First-principles data

We ran PBEsol on the point defect Ni_Co (site 2 of 2) in Nb-Co compound NbCo2 in R-3m (under +0.5% of biaxial strain in the (111) plane, 25% Ni) and found that its a-axis length is 4.716 Å, its length of lattice vector c is 11.52 Å, its average distance from the dopant site to its 6 nearest neighbors is 2.353 Å and its change in cell volume per atom is 0.526 %.
We ran r²SCAN on the neutral point defect V_N (site 2 of 2) in Hf4N3 (hafnium nitride) in I4/mmm (35-atom cell) and found that its mean outward relaxation of the nearest neighbours around the defect is 0.007 Å and its displacement d_max of the most displaced host atom is 0.032 Å.
We ran WC on the point defect Hf_Sn in ZnSnF6 (zinc tin fluoride) in Pm (1 in 4) (remark: doubtful: it includes the strain energy of another functional's geometry) and found that its energy of substitution is -7.59 eV.
We ran PW91 on the point defect As_Se in a sheet of VSe2 (vanadium selenide) (7.14% As) and found that its density of electronic states g(E) within roughly 0.4 eV on either side of the Fermi level is 0.574 states/eV per atom, its near-E_F spin polarization is 52.14 %, its total magnetic moment per cell is 6.617 μ_B and its largest single-site spin moment (m_max) is 1.194 μ_B.
When Hf2GeSiO8 in I-4 is calculated with SevenNet-l3i5+D3(BJ) (machine-learned potential), the mean atomic volume is 10.1 Å³ per atom.
When ordered Mg0.875Zn0.125S in Cmmm is calculated with r²SCAN, the a-axis length is 7.334 Å, the lattice constant b is 10.37 Å and the length of lattice vector c is 7.341 Å.
We ran HSE06@PBE on Zn2GeSiN4 in Pc and found that its calculated E_g is 3.94 eV.
We ran MACE-MPA-0 (machine-learned potential) on Mg substituting for Zn in Zn4SeS3 in P-43m (1 in 16) and found that its energy of substitution is -1.08 eV.
We ran PBEsol on ordered ThSi0.5Ge0.5 in Pmc21 and found that its formation energy is -0.74 eV per atom.
When Sc2AlN3 (scandium aluminum nitride) in I4/mmm is calculated with PBE, the G_H is 155.2 GPa, the isotropic Young's modulus in the Voigt–Reuss–Hill (VRH) scheme is 370.9 GPa, the c11 is 420.2 GPa, the c12 is 52.35 GPa, the c13 is 126.8 GPa and the c33 is 370.9 GPa.
When BiSbSTe2 in R3m is calculated with PBE+D3(BJ), the direction-averaged hole mass m_h (harmonic mean) is 0.124 m0.
When the point defect Si_Al (5-fold site) in Ba-Al compound BaAl4 in I4/mmm (1 in 20) is calculated with r²SCAN, the density of electronic states g(E) within roughly 0.4 eV on either side of the Fermi level is 0.284 states/eV per atom.